First-principles data

r2SCAN meta-GGA gives tetragonal Ca2Pd3GaGe4 in P-4m2 a σ_abs/V for a small spherical nanoparticle in water at λ = 400–700 nm of 23 μm²/μm³ and a σ_abs/V for a small spherical nanoparticle in water at λ = 700–1350 nm of 6.3 μm²/μm³.
r2SCAN meta-GGA gives tetragonal Sc4NbGa3 in I4/mcm a Ga 4p PDOS per atom integrated over occupied states of 2.7 and an EF-referenced center of mass of the occupied Ga 4p partial DOS of -2.00 eV.